oxygen vacancy with 2 adjacent Hf replaced by 2 La near the interface between amorphous HfO$_{2}$ and amorphous In$_{3}$GaZn$_{2}$O$_{8}$, d$_{int}$ = 0.1 Å (in a-HfO$_{2}$, from interface #1)
functional: HSE06
remark: one site in one model; shallow levels aren't counted
stable charge state at the VBM of amorphous In$_{3}$GaZn$_{2}$O$_{8}$: 2 e
q at E$_{F}$ = E$_{CBM}$ of amorphous In$_{3}$GaZn$_{2}$O$_{8}$: 0.00 e